{"compound": "K3NaAu2P2", "space_group": "Pm", "method": "r2SCAN+rVV10", "remark": "without LO-TO splitting", "highest Γ-point phonon frequency [cm-1]": 332}
{"compound": "SbO(PO₄)", "space_group": "C2/c", "method": "r2SCAN+rVV10", "remark": "without LO-TO splitting", "highest Γ-point phonon frequency [cm-1]": 1121}